{"formula": "rearranged amorphous Al₂O₃ with F", "case": "one impact of a neutral 35 eV Ar atom, impinging along the normal, 0.1 Å off the middle of the widest gap between top atoms, lateral distances 0.39 Å to Al sitting 1.4 Å below the top and 1.55 Å to O sitting 0.9 Å below the top, 0 K slab, depths referenced to the host's top atom (positive below, negative above)", "xc": "r2SCAN molecular dynamics", "remark": "one trajectory, not a mean; a learned potential made the glass", "distance from the projectile to the nearest atom at 1 fs [Å]": 3.70, "distance from the projectile to the nearest atom at 6 fs [Å]": 3.13, "distance from the projectile to the nearest atom at 11 fs [Å]": 2.57, "distance from the projectile to the nearest atom at 16 fs [Å]": 1.94, "distance from the projectile to the nearest atom at 22.4 fs [Å]": 1.44, "distance from the projectile to the nearest atom at 43.4 fs [Å]": 2.41}
{"formula": "p(2×2)-reconstructed Si(100) (initially bare, buckled dimers) after an uptake of 13.5 F atoms nm⁻²", "case": "one impact of a neutral 25 eV Ne atom, along the normal, aimed 0.1 Å from the highest Si atom, closest distance of the line 1.30 Å to F 0.8 Å above the top and 1.50 Å to F 0.6 Å above the top, with the slab at 0 K, depths taken from the host's highest atom, positive beneath, negative above", "xc": "r2SCAN molecular dynamics", "remark": "one trajectory, not a mean", "distance from the projectile to the nearest atom at 34.4 fs [Å]": 2.57, "distance from the projectile to the nearest atom at 43.4 fs [Å]": 2.50, "distance from the projectile to the nearest atom at 52.3 fs [Å]": 2.53, "distance from the projectile to the nearest atom at 61.2 fs [Å]": 2.78, "distance from the projectile to the nearest atom at 70.1 fs [Å]": 3.18}
{"formula": "amorphous SiO2 with 4.1 Si-CH3 per nm²", "case": "one impact of a neutral 35 eV Ar atom, incident along the normal, aimed at a point 0.1 Å from the middle of the widest gap between the top atoms, on a line that passes 1.83 Å from O 1.7 Å below the top and 1.53 Å from O 2.5 Å below the top, slab at 0 K, depths below the host's highest atom, negative above it", "xc": "r2SCAN molecular dynamics", "remark": "one trajectory, not a mean; a learned potential made the glass", "distance from the projectile to the nearest atom at 1 fs [Å]": 3.34, "distance from the projectile to the nearest atom at 6 fs [Å]": 2.93, "distance from the projectile to the nearest atom at 11 fs [Å]": 2.62, "distance from the projectile to the nearest atom at 16 fs [Å]": 2.39, "distance from the projectile to the nearest atom at 21.1 fs [Å]": 2.09, "distance from the projectile to the nearest atom at 26.3 fs [Å]": 1.98}
{"formula": "bare Cu(100) surface", "case": "one impact of a neutral 25 eV Ar atom, incidence along the surface normal, impact parameters of 0.95 Å and 1.75 Å with respect to two first-layer Cu atoms, surface temperature 0 K, depth counted downward from the top host atom", "xc": "r2SCAN molecular dynamics", "remark": "one trajectory, not a mean", "distance from the projectile to the nearest atom at 35.8 fs [Å]": 1.75, "distance from the projectile to the nearest atom at 48.7 fs [Å]": 1.90, "distance from the projectile to the nearest atom at 87.3 fs [Å]": 2.58, "distance from the projectile to the nearest atom at 103.9 fs [Å]": 2.98, "distance from the projectile to the nearest atom at 120.1 fs [Å]": 3.39, "distance from the projectile to the nearest atom at 152.6 fs [Å]": 4.35}
{"formula": "bare Mo(110) surface", "case": "one impact of a neutral 50 eV Ar atom, incidence angle 55° from the surface normal, impact parameters 1.26 and 1.00 Å to two top-layer Mo atoms, slab at 0 K, depth measured from the topmost host atom, positive inward", "xc": "r2SCAN molecular dynamics", "remark": "one trajectory, not a mean", "distance from the projectile to the nearest atom at 0.8 fs [Å]": 4.22, "distance from the projectile to the nearest atom at 5 fs [Å]": 3.74, "distance from the projectile to the nearest atom at 9.2 fs [Å]": 3.31, "distance from the projectile to the nearest atom at 13.4 fs [Å]": 2.96, "distance from the projectile to the nearest atom at 17.6 fs [Å]": 2.73, "distance from the projectile to the nearest atom at 21.8 fs [Å]": 2.64}
{"formula": "clean Si₀.₅Ge₀.₅(100) p(2x2) slab with tilted dimers", "case": "one impact of a neutral 15 eV Ar atom, incident along the normal, aimed at a point 0.1 Å from the highest atom, which is Ge, on a line that passes 0.09 Å from Ge at the top and 1.84 Å from Ge 1.7 Å below the top, slab at 0 K, depths below the host's highest atom, negative above it", "xc": "r2SCAN molecular dynamics", "remark": "one trajectory, not a mean", "distance from the projectile to the nearest atom at 1.3 fs [Å]": 3.89, "distance from the projectile to the nearest atom at 8.9 fs [Å]": 3.24, "distance from the projectile to the nearest atom at 16.7 fs [Å]": 2.60, "distance from the projectile to the nearest atom at 24.8 fs [Å]": 1.98, "distance from the projectile to the nearest atom at 32.9 fs [Å]": 1.64, "distance from the projectile to the nearest atom at 46.9 fs [Å]": 2.30}